Simulation summary

PBEsol run on Mg₂SO [P4/mmm], -0.5% equibiaxial strain in (001) finished: volume = 13.7 Å³ per atom
PBE run on Cu3Au-type PtNi₃ finished: formation energy = -0.07 eV/atom